Simulation summary

r²SCAN run on amorphous In-Ga-Zn oxide (In:Ga:Zn = 4:2:3), O atom (bonded to 3 In and 1 Zn; 3.58 Å from the defect) at an O vacancy (charge 0; the missing O was bonded to 1 In, 1 Ga and 2 Zn; nearest metals Ga at 1.5 Å, Zn at 1.7 Å, Zn at 2.1 Å, In at 2.4 Å and Zn at 3.4 Å) (remark: not checked against measurements; a learned potential made the glass; with the core hole its sign may differ) finished: O 1s XPS binding energy shift (initial-state approximation) referenced to the mean of all O sites in the defect-free film = 0.31 eV, initial-state chemical shift of the O 1s XPS binding energy from the same atom's defect-free value = -0.02 eV
r²SCAN run on amorphous In-Ga mixed oxide with a molar In-to-Ga ratio of 2:1, O atom (bonded to 1 In and 2 Ga; to 2 In and 2 Ga without the defect; 1.74 Å from the defect) at interstitial H (charge -1; as a hydroxyl; nearest metals In at 2.4 Å, Ga at 2.4 Å, In at 2.6 Å, In at 2.6 Å and In at 3.1 Å) (remark: such values missed their lab check; a learned potential made the glass; metals trap two of the electrons, and in HSE06 such forms are almost never as stable as charge +1; includes a lasting rearrangement of the glass) finished: nuclear quadrupole coupling constant C_Q of ¹⁷O = 3.22 MHz, EFG asymmetry parameter η = 0.36